Computed values

- zinc sulphide (ZnS) (F-43m), Zn-site Hg at the (111) ISF, charge 0: DFT (r2SCAN) Bader charge of Hg (on the site nearest the fault plane) 0.59 e, distance from Hg to its nearest atom (on the site nearest the fault plane) 2.51 Å, Bader charge of Hg (far from the fault) 0.58 e, distance from Hg to its nearest atom (far from the fault) 2.518 Å, relaxation volume (far from the fault) 11.1 Å³